Compound	Space group	Theory	Average volume per atom [A^3/atom]
Am2K2O7Ra	No. 139	r²SCAN	17.2
CGd3O2	No. 71	r²SCAN	15.4
KCo5S8	C2/m	r²SCAN	16.1
Mn2SbTi	No. 225	r²SCAN	16.1
CoNdSi3	No. 107	r²SCAN	16.2
Ba2CsO6Pu	No. 14	r²SCAN	19.6
C18H8Cl2CuI2N2O2	P21/c	r²SCAN+rVV10	12.9
La5NiZn2	No. 55	r²SCAN	28.9
Na2U2O7	C2/m	r²SCAN	14.6
GdCrOS2	C2/m	r²SCAN	16.2
BaNa2O7V2	No. 155	r²SCAN	19.5
P5Sc	No. 11	r²SCAN	18.7
CoFe5Ir6	No. 12	r²SCAN	13.2
AgCl6PuTl	No. 163	r²SCAN+U	32.2
IInLi2O6	No. 146	r²SCAN	10.6
CrLaSb3	No. 57	r²SCAN+rVV10	25.9